Computed values

Formula	Space group	System	Theory	Remark	Barrier to splitting gaseous H2 in r2SCAN [eV]
Sc3NiGe2	Pnma	(101) surface plane	the study of a molecule's splitting in DFT (r²SCAN, on a path from the gas that only a learned potential relaxed)	on (101)	0